First-principles data

Compound; System; Theory; Remark; Result
Si; substitutional B atom neighboring an interstitial Cr atom (B_Si–Crᵢ), charge +1, spin 2, about Cs symmetry, nucleus: Si with 1 B at 2.19 Å, 3 Si at 2.38 to 2.45 Å and 1 Cr at 2.61 Å, 2.61 Å from the atom with the most spin; r²SCAN on HSE06 geometries; -; spin density integrated over the atom's Voronoi cell 0.044 electrons
4H-SiC; F replacing C neighboring N replacing C (F_C–N_C), 4H polytype, charge +1, spin 1/2, on the hexagonal site of C and the quasi-cubic site of C, about C1 symmetry, nucleus: Si with 3 C at 1.87 to 1.99 Å, 3.11 Å from the atom with the most spin; HSE06; this charge is never the stable one; "spin density integrated over the atom's Voronoi cell 0.061 electrons; integrated s spin density inside the atomic PAW sphere -0.005 electrons; integrated p spin density inside the atomic PAW sphere -0.003 electrons; d contribution to the site's PAW-sphere spin magnetisation 0.016 electrons"